DFT results

the reaction RuO(EtCp)* → RuO* + (EtCp)* on Ru(10-15) was studied in optB88-vdW//rev-vdW-DF2 (remark: the same calculation in rev-vdW-DF2 missed its lab check; the barrier may be too low, as DFT didn't follow the whole path), where its reaction barrier measured from the adsorbed reactant equals 0.13 eV. Within optB88-vdW//rev-vdW-DF2, the reaction C6H6* → cyclo[CCHCHCHCHCH]* + H* on Si-terminated TiSi(210) (axes b < c < a) (remark: the same calculation in rev-vdW-DF2 missed its lab check) is found to have a reaction barrier measured from the adsorbed reactant of 1.24 eV and an apparent activation energy relative to the gas-phase reactant of 0.51 eV.